Computed values

According to r²SCAN+rVV10, C10H10Cl4N6Zn (Cmc21) has a me* along a of 33 mₑ.

According to r²SCAN+rVV10, MnC12N4H8Se2Cl2 (P-1) has an electric field gradient (EFG) Vzz at chlorine nuclei of -4.90 ×10²¹ V/m², an asymmetry parameter of the electric field gradient at Cl of 0.51, a size of the Cl NMR quadrupolar coupling CQ of 9.68 MHz and a highest NQR transition frequency for Cl of 5.05 MHz.

According to HSE06, α-trigermanium tetranitride has a calculated smallest direct gap of 3.84 eV and a calculated Eg (with SOC) of 3.80 eV.

At the r2SCAN level, strontium gold phosphide (SrAu2P4) (Fddd) shows a V/N of 22.3 Å³/atom.

At the r2SCAN level, MgIr2Sn (P4/mmm) (remark: metallic, and in good metals electrons carry most of the heat) shows a B/G ratio of 2.46, a longitudinal sound velocity of 4.62 km s⁻¹, a transverse sound velocity of 2.37 km s⁻¹, an average acoustic velocity of 2.65 km s⁻¹, a Debye temperature of 315 K and a κ_min of 0.83 W/mK.

According to r²SCAN+rVV10, CuSnSbTe3 (P21/m) has an enthalpy of formation of -0.11 eV per atom.

At the r²SCAN+rVV10 level, Ba3MnU2S9 (P-3m1) shows an electric field gradient (EFG) Vzz at manganese nuclei of 0.116 ×10²¹ V/m², an asymmetry parameter of the electric field gradient at Mn of 0.00, a size of the Mn NMR quadrupolar coupling CQ of 0.927 MHz and a highest NQR transition frequency for Mn of 0.278 MHz.

According to r2SCAN, Ti6Co7 intermetallic (R-3m) has a bulk resistivity times mean free path along the axis where the product is largest of 34.8 ×10⁻¹⁶ Ω m² and a current spin polarisation P of 31 %.